DFT results

crystal & system & functional & remark & result \\
\hline
methyl-terminated amorphous SiO2 with residual OH (2.8 Si-CH3 and 1.4 OH per nm²), a model of SiOCH & reaction O-H* + MoCp2H2 → O-MoH(C5H5)2* + H2 (MoCp2H2 = bis(cyclopentadienyl)dihydridomolybdenum), cell footprint 1.45 nm² & r2SCAN+rVV10 & one patch of a glass that a learned potential made; the slab may have a lower form & H-H separation at the saddle point (bond formed in the reaction) 0.79 angstrom; d_TS(Mo–O) of the bond formed in the reaction 2.80 angstrom; d_TS(O–H) of the bond cleaved in the reaction 1.71 angstrom; d_TS(Mo–H) of the bond cleaved in the reaction 2.30 angstrom; lower bound on the imaginary frequency of the transition state 501 cm-1 \\
otherwise clean Si(001)-2×1, with one Ga atom in the nearest like top site that isn't bonded to the site & reaction H* + H* → H2(g) (recombinative desorption) at the two atoms of one dimer (Si-H and Si-H), 2.36 nm² cell & r2SCAN+rVV10 & - & TS distance between the two H atoms that become bonded 0.97 angstrom; transition-state interatomic distance of the Si–H bond broken in the reaction, smaller of two values 1.68 angstrom; transition-state interatomic distance of the Si–H bond broken in the reaction, larger of two values 2.06 angstrom; lower bound on the imaginary frequency of the transition state 874 cm-1 \\
H-covered Si(001)-2×1 & reaction H* + H* → H2(g) (recombinative desorption) with one atom from each of two neighbouring top atoms that aren't dimerised (SiH-H and SiH-H), 2.36 nm² cell & r2SCAN+rVV10 & - & TS distance between the two H atoms that become bonded 0.88 angstrom; transition-state interatomic distance of the Si–H bond broken in the reaction, smaller of two values 1.78 angstrom; transition-state interatomic distance of the Si–H bond broken in the reaction, larger of two values 2.23 angstrom; lower bound on the imaginary frequency of the transition state 1045 cm-1 \\
bare TiN(100) surface & reaction H2 → H* + H* (dissociative adsorption), cell cross-section 1.16 nm² parallel to the surface & r2SCAN+rVV10 & - & transition-state interatomic distance of the H–H bond broken in the reaction 1.15 angstrom; lower bound on the imaginary frequency of the transition state 1103 cm-1 \\